Q: What does DFT-r2SCAN give for the Sb-doped a-Ti₀.₅₀Si₀.₅₀/Si contact (sample 14, dopant on Si site 4 in plane 4, with 4 Si neighbors)?
A: The ΔV on dopant incorporation is 9.08 Å3, the residual ΔE after dopant removal is 0.00025 eV and the magnitude of the residual volume change ΔV_res after dopant removal is 0.089 Å3.

Task: estimate the a tunnelling model on HSE06 with spin–orbit coupling result for P_Si at the a-Ti₀.₅₀(Si,Ge)0.50/Si₀.₅Ge₀.₅ contact (sample 12, plane 3, site 2, neighbours: 2 Ge, 2 Si).
Answer: log10 of the specific contact resistivity in Ω·cm² -9.35